Calculated properties

With rev-vdW-DF2, we obtain for the band of the Zn-O stretch of O bonded to two Ga and two Zn (mixed with the Zn-C stretch of CH2 bonded to C and Zn; one mode per cell) at the reacting site before the step O-H* + O-ZnEt* → (O)2Zn* + C2H6 (earlier: ZnEt2 binds at O-H and loses Et as C2H6) on a-InGaZnO$_4$ terminated by OH at an areal density of 6.9 nm⁻² (supercell cross-section 1.2 nm²) (remark: such values missed their lab check in r2SCAN+rVV10; one small patch, and a learned potential made the glass) a harm. freq. of 555 cm^-1.
With RPBE//rev-vdW-DF2, we obtain for the reaction Zr(CH3O)(MeCp)2(CH3)(g) + 3 Al(C2H5)3(g) → ZrAl3(s) + 2 cyclo[C(CH2)CHCHCHCH](g) + 9 C2H4(g) + CO(g) + 13/2 H2(g) + CH4(g) (remark: this method missed its lab check, putting depositions too far uphill) a reaction energy without zero-point or thermal corrections of 11.06 eV, a Gibbs reaction energy at 200 °C, all gases at 1 bar each of -0.45 eV, a Gibbs reaction energy at 300 °C, all gases at 1 bar each of -2.45 eV and a Gibbs reaction energy at 400 °C, all gases at 1 bar each of -4.44 eV.